Crystal  System  Functional  Remark  Result
an extra F atom in amorphous Ru50Ta50  in one cell, at the most stable site, with nearby atoms Ta 2.09, Ta 2.14, Ta 2.19 Å away  r2SCAN  a learned potential made the glass  vibrational frequency of F in the fixed host (lowest of three modes) 132 cm⁻¹; vibrational frequency of F in the fixed host (middle of three modes) 365 cm⁻¹; vibrational frequency of F in the fixed host (highest of three modes) 421 cm⁻¹
transition-state structure for F diffusing into TiSi(210) (Si/Ti termination)  axes b < c < a, the most weakly bound atom of an adsorbed layer of 10.3 F atoms/nm² (10 per cell), with the others left on the surface, between its most stable site on the surface and that up to 2.15 Å deep  rev-vdW-DF2  -  vibrational frequency of F in the fixed host (lower of two modes across the path) 328 cm⁻¹; vibrational frequency of F in the fixed host (higher of two modes across the path) 346 cm⁻¹